Simulation summary

Formula & Symmetry & Case & Functional & Remark & Result \\
\hline
tetragonal In$_{5}$Bi$_{3}$O(001) surface & I4/mcm & - & PET-MAD, on structures that it relaxed and DFT didn't & on the In side of (001), O next to In, H to O & energy barrier for H$_{2}$O(ads) dissociation from a machine learning force field (MLFF), with structures optimised by the same model 0.01 eV; H$_{2}$O dissociation final-state energy E$_{FS}$ (adjacent fragments, ML potential energies and geometries) -0.35 eV \\
PtTi5O12 & P2/c & (110) surface & PET-MAD, on structures that it relaxed and DFT didn't & on (110), O next to Pt, H to O & energy barrier for H$_{2}$O(ads) dissociation from a machine learning force field (MLFF), with structures optimised by the same model 0.20 eV; transition-state energy E$_{TS}$ for dissociative adsorption of H$_{2}$O (ML force field for both relaxation and energies) -1.72 eV; H$_{2}$O dissociation final-state energy E$_{FS}$ (adjacent fragments, ML potential energies and geometries) -1.74 eV \\